Simulation summary

nickeline (nickel monoarsenide) (P6₃/mmc, no. 194), (10-12) surface, spin-paired calculation
functional: r2SCAN meta-GGA
surface energy γ: 1.0 J/m2

orthorhombic Rb₂PdTe₂ (Immm, no. 71), hydrogen interstitial
functional: r²SCAN+rVV10, against HSE06's band edges
donor depth below E_c: 0.56 eV
acceptor level above the VBM: 0.69 eV
deepest defect level measured from the nearest band edge: 0.54 eV
ΔE_form(H_i, q = +1) at the VBM: 1.20 eV

trigonal CaFe₄O₇ (P-3, no. 147)
functional: r²SCAN+U
magnetization M: 0.1 Bohr magnetons per atom

tetragonal TaNi₄PdTe₂ (I4/mmm, no. 139)
functional: r2SCAN meta-GGA
ρ: 9.09 g/cm3
cohesive energy: 4.67 eV atom⁻¹
density of states at the Fermi level: 0.521 per eV per atom